First-principles data

CaRbSb (P4/nmm)
functional: HSE06 hybrid DFT
heat of formation: -0.9 eV atom⁻¹